Computed values

When AlZn2Ti5 (space group No. 139) is calculated with r2SCAN+D3(BJ), the density of states within about 0.2 eV of the Fermi level is 0.983 states/eV per atom.
When RbKAgAs (space group P21/m) is calculated with DFT (PBEsol), the bulk modulus is 22 GPa.
When the (110) facet of GaMnMg2N4 (space group No. 31) (8.5 Å thick) is calculated with r2SCAN meta-GGA, the ionization energy is 3.86 eV.
We ran PBEsol+DMFT on Hg substituting for Al (site 2 of 6) in Al6Cu2Ni3Co (space group No. 99) (doped with 16.7% mercury) and found that its largest lasting moment of a d shell in the paramagnet is 0.265 μB and its largest instantaneous moment of a d shell is 1.347 μB.
We ran DFT (PBEsol) on a (010) slab of Sn2RuLa5 (ca. 12 Å thick, in the ordered crystal's own setting, outermost La sites occupied by Y) and found that its density of states within about 0.2 eV of the Fermi level is 1.003 states/eV per atom.
When P substituting for S (site 1 of 2) in Y4CS3 (space group I4/mmm) (1 in 12) is calculated with HSE06 hybrid DFT, the density of states within about 0.4 eV of the Fermi level is 0.239 states/eV per atom.
We ran DFT (PBEsol) on CaMgTi4O8 (space group Amm2) and found that its shear modulus (Hill average) is 90.58 GPa, its Young's modulus (Hill average) is 236.0 GPa, its highest zone-centre vibration of the computed cell is 603.0 cm⁻¹, its energy of mixing from CaTi2O4 and MgTi2O4 in the Cmcm structure is 10.13 meV/atom, its Poisson's ratio (Hill average) is 0.303 and its longitudinal speed of sound in a polycrystal is 8.420 km/s.
We ran HSE06 hybrid DFT on Cd4S3Te (space group No. 6) and found that its calculated widest gap near the Fermi level is 1.241 eV and its calculated gap between filled and empty levels is 1.241 eV.
We ran DFT (PBEsol) on the (110) facet of ZnRh5Mo4 (space group No. 123) (5.8 Å thick) and found that its work function is 4.68 eV.
We ran M06-2X on Zn4CdO5 (space group No. 119) and found that its calculated widest gap near the Fermi level is 5.205 eV and its calculated gap between filled and empty levels is 5.205 eV.
We ran DSH on a neutral I vacancy (site 1 of 2) in AgI (space group P63mc) (32-atom cell) (remark: doubtful) and found that its calculated widest gap near the Fermi level is 1.091 eV, its net spin moment of the cell is 0.500 μB and its largest spin moment on one atom is 0.070 μB. Measurements on undoped AgI (cubic) find a band gap of 2.8 eV.
We ran PET-OMat-S (machine-learned potential) on chalcopyrite CuInSe2 (space group I-42d) and found that its energy of formation is -0.44 eV/atom. In experiments on it, the formation enthalpy is -200 kJ/mol.
When a neutral Ti-site vacancy in TaTi3C2 (space group No. 166) (24-atom simulation cell) is calculated with r2SCAN meta-GGA, the mean outward shift of the defect site's first shell of neighbours is 0.041 Å and the largest shift of a host atom is 0.101 Å.
When Al substituting for W in wolframite-type WNiO4 (doped with 25% aluminum) is calculated with r2SCAN-L (remark: not the ground state), the net spin moment of the cell is 5 μB and the largest spin moment on one atom is 1.489 μB.
When Cd2Cu4Ge2SeSTe6 (space group No. 8) is calculated with HSE06 hybrid DFT, the mean distance from Se to its 4 nearest neighbours is 2.494 Å and the mean distance from S to its 4 nearest neighbours is 2.389 Å.
When Al2Co3WTi2Ge (space group No. 6) is calculated with PET-OMat-S (machine-learned potential), the highest zone-centre vibration of the computed cell is 406.8 cm⁻¹.